Calculated properties

| Crystal | Space group | System | Method | Result | lab value |
|---|---|---|---|---|---|
| tetragonal platinum(II) sulfide | - | at a pressure of 10 GPa | PBEsol | lattice parameter a 3.356 Å; c-axis length 6.086 Å; density ρ 11.00 g/cm3; average distance from each atom to its closest neighbor 2.265 Å; smallest first-neighbour distance of sulfur 2.265 Å; longest S bond length in the first coordination shell 2.265 Å | PtS (cooperite, P42/mmc) at ambient pressure: a = 3.47, c = 6.11 Å (298 K, X-ray diffraction), density = 10.254 g/cm³ (X-ray) |
| AgAl₃ | I4/mmm, No. 139 | - | PBEsol | lattice parameter a 4.038 Å; c-axis length 8.066 Å; density ρ 4.768 g/cm3; average distance from each atom to its closest neighbor 2.854 Å | - |